SCAN run on SnGeBi2Sb2Te8, isolated sheet (remark: doubtful: it includes the strain energy of another functional's geometry) finished: energy of mixing from GeBiSbTe4 and SnBiSbTe4 as such sheets = 2.435 meV/atom